interstitial Tl in a-SiN:H with 20 at.% H, charge +1, mean over cells by r2SCAN+rVV10 on r2SCAN geometries (remark: not checked against measurements; the glass is a bond-switching model; the guest binds to a flaw of the glass in some cells) => barrier to migrate 10 Å from its lowest site 2.69 eV
silver interstitial in amorphous SiO₂, charge +1, mean over cells by DD-PBE0 on r2SCAN geometries (remark: the same calculation in r2SCAN missed its lab check; a learned potential made the glass) => barrier to migrate 10 Å from its lowest site 0.55 eV
interstitially incorporated Mo in H-containing amorphous SiOCN (11% H), charge +1, mean over cells by PBEsol on r2SCAN geometries (remark: not checked against measurements; the glass is a bond-switching model; an electronic state is unsure; a lower path may be missing) => barrier to migrate 10 Å from its lowest site 1.92 eV
added sodium atom in amorphous SiO₂ of normal density made by bond switching, charge 0, mean over cells by PBEsol on r2SCAN geometries (remark: not checked against measurements; the glass is a bond-switching model; charge or spin leaves the guest in some cells) => barrier to migrate 10 Å from its lowest site 0.26 eV
copper interstitial in amorphous MgAl₂O₄, charge +1, mean over cells by DFT-r2SCAN (remark: not checked against measurements; a learned potential made the glass) => barrier to migrate 10 Å from its lowest site 1.72 eV
ruthenium interstitial in amorphous InGaZnO₄, charge +4, mean over cells by DD-PBE0 on r2SCAN geometries (remark: not checked against measurements; a learned potential made the glass; an electronic state is unsure; a lower path may be missing) => barrier to migrate 10 Å from its lowest site 4.94 eV
sodium interstitial in amorphous Na₂Si₂O₅, charge +1, mean over cells by DFT-r2SCAN (remark: not checked against measurements; a learned potential made the glass) => barrier to migrate 10 Å from its lowest site 0.91 eV
molybdenum interstitial in amorphous Zr₂Al₂O₇, charge 0, mean over cells by PBEsol on r2SCAN geometries (remark: not checked against measurements; a learned potential made the glass) => barrier to migrate 10 Å from its lowest site 3.83 eV
ruthenium interstitial in amorphous TiO₂, charge 0, mean over cells by HSE06 on r2SCAN geometries (remark: not checked against measurements; a learned potential made the glass; a saddle is unconfirmed) => barrier to migrate 10 Å from its lowest site 2.25 eV
an extra Ru atom in amorphous sp²-bonded BN, charge +1, mean over cells by DFT-r2SCAN (remark: not checked against measurements; the glass is a bond-switching model; an electronic state is unsure; a saddle is unconfirmed) => barrier to migrate 10 Å from its lowest site 2.04 eV
extra Na in BPSG doped at 3 B and 2 P per 14 Si, charge +1, mean over cells by DFT-r2SCAN (remark: not checked against measurements; the glass is a bond-switching model) => barrier to migrate 10 Å from its lowest site 1.26 eV
barium interstitial in amorphous Si₃N₄, charge 0, mean over cells by DFT-r2SCAN (remark: not checked against measurements; a learned potential made the glass; the guest binds to a flaw of the glass in some cells; a lower path may be missing) => barrier to migrate 10 Å from its lowest site 8.09 eV
copper interstitial in amorphous Al₃O₃N, charge +1, mean over cells by r2SCAN+rVV10 on r2SCAN geometries (remark: not checked against measurements; a learned potential made the glass) => barrier to migrate 10 Å from its lowest site 2.54 eV
extra Cd atom in OSG (SiCOH) in which one quarter of the bridges are CH₂, charge 0, mean over cells by DD-PBE0 on r2SCAN geometries (remark: not checked against measurements; the glass is a bond-switching model; a saddle is unconfirmed) => barrier to migrate 10 Å from its lowest site 1.16 eV
an extra Ga atom in hydrogenated amorphous silicon, with 10% H, charge +1, mean over cells by r2SCAN+rVV10 on r2SCAN geometries (remark: not checked against measurements; a learned potential made the glass; a saddle is unconfirmed; may be too low, as a lower state was found) => barrier to migrate 10 Å from its lowest site 2.34 eV
lithium interstitial in amorphous Na₂Si₂O₅, charge +1, mean over cells by r2SCAN+rVV10 on r2SCAN geometries (remark: not checked against measurements; a learned potential made the glass) => barrier to migrate 10 Å from its lowest site 1.25 eV
copper interstitial in amorphous SrTiO₃, charge +2, mean over cells by HSE06 on r2SCAN geometries (remark: not checked against measurements; a learned potential made the glass) => barrier to migrate 10 Å from its lowest site 2.21 eV
lithium interstitial in amorphous hydrogenated silicon, 10 at.% hydrogen, charge +1, mean over cells by DD-PBE0 on r2SCAN geometries (remark: not checked against measurements; a learned potential made the glass; a saddle is unconfirmed) => barrier to migrate 10 Å from its lowest site 0.73 eV
magnesium interstitial in amorphous Si₂N₂O, charge 0, mean over cells by r2SCAN+rVV10 on r2SCAN geometries (remark: not checked against measurements; a learned potential made the glass; a lower path may be missing; the guest binds to a flaw of the glass in some cells) => barrier to migrate 10 Å from its lowest site 3.26 eV
an extra Co atom in amorphous GeSe2, charge +1, mean over cells by r2SCAN+rVV10 on r2SCAN geometries (remark: not checked against measurements; a learned potential made the glass; the guest binds to a flaw of the glass in some cells) => barrier to migrate 10 Å from its lowest site 1.12 eV
extra magnesium atom in sp² amorphous BN, charge 0, mean over cells by r2SCAN+rVV10 on r2SCAN geometries (remark: not checked against measurements; the glass is a bond-switching model; may be too low, as a lower state was found) => barrier to migrate 10 Å from its lowest site 2.68 eV
Al dissolved interstitially in a-SiCN:H with 21% H, charge 0, mean over cells by DFT-r2SCAN (remark: not checked against measurements; the glass is a bond-switching model; the guest binds to a flaw of the glass in some cells; charge or spin leaves the guest in some cells; a lower path may be missing) => barrier to migrate 10 Å from its lowest site 5.48 eV
an extra Li atom in amorphous Si2N2O, charge 0, mean over cells by r2SCAN+rVV10 on r2SCAN geometries (remark: not checked against measurements; a learned potential made the glass; charge or spin leaves the guest in some cells; an electronic state is unsure; the guest binds to a flaw of the glass in some cells) => barrier to migrate 10 Å from its lowest site 1.43 eV
copper interstitial in amorphous LaAlO₃, charge 0, mean over cells by PBEsol on r2SCAN geometries (remark: not checked against measurements; a learned potential made the glass; charge or spin leaves the guest in some cells) => barrier to migrate 10 Å from its lowest site 1.49 eV
an extra Al atom in amorphous SiO2 of ordinary density, built by bond switching, charge 0, mean over cells by PBEsol on r2SCAN geometries (remark: not checked against measurements; the glass is a bond-switching model) => barrier to migrate 10 Å from its lowest site 2.32 eV
potassium interstitial in amorphous Zn₂SiO₄, charge +1, mean over cells by DFT-r2SCAN (remark: not checked against measurements; a learned potential made the glass; a lower path may be missing) => barrier to migrate 10 Å from its lowest site 2.55 eV
lanthanum interstitial in amorphous Ta₂O₅, charge +3, mean over cells by DD-PBE0 on r2SCAN geometries (remark: not checked against measurements; a learned potential made the glass; a lower path may be missing) => barrier to migrate 10 Å from its lowest site 3.41 eV
nickel interstitial in amorphous SiO₂, charge +1, mean over cells by DD-PBE0 on r2SCAN geometries (remark: the same calculation in r2SCAN missed its lab check; a learned potential made the glass) => barrier to migrate 10 Å from its lowest site 0.75 eV
additional Li atom in carbon-doped oxide (SiCOH) with one methyl per Si atom, charge +1, mean over cells by HSE06 on r2SCAN geometries (remark: not checked against measurements; the glass is a bond-switching model) => barrier to migrate 10 Å from its lowest site 0.89 eV
lithium interstitial in amorphous In₂O₃, charge +1, mean over cells by PBEsol on r2SCAN geometries (remark: not checked against measurements; a learned potential made the glass) => barrier to migrate 10 Å from its lowest site 1.34 eV
interstitial Bi in organosilicate glass (SiCOH) with a CH3/Si ratio of 2/3, charge 0, mean over cells by PBEsol on r2SCAN geometries (remark: not checked against measurements; the glass is a bond-switching model) => barrier to migrate 10 Å from its lowest site 1.09 eV
an extra Na atom in amorphous Si2N2O, charge +1, mean over cells by HSE06 on r2SCAN geometries (remark: not checked against measurements; a learned potential made the glass; the guest binds to a flaw of the glass in some cells) => barrier to migrate 10 Å from its lowest site 2.45 eV